Formula & Space group & System & Method & Result \\
\hline
SrTe3 & P-421m & - & GLLB-SC & me* 0.41 m_0 \\
AlO & Imm2 & under biaxial strain of -1% in the (010) plane & TASK & directionally averaged hole effective mass (harmonic mean) 1.143 m_0 \\
C4H3N3 & Pc & uniaxial [001] strain of +4.5%, laterally clamped & HSE06+D3 & calculated lowest direct band-gap energy E_dir 5.649 eV; energy difference ΔE with respect to the unstrained lattice 2.709 meV/atom; stress along the uniaxial loading direction (positive for tension) 1.869 GPa \\
HfMnO4 & P21/c & - & HSE06 & net magnetization 0.00 Bohr magnetons per atom \\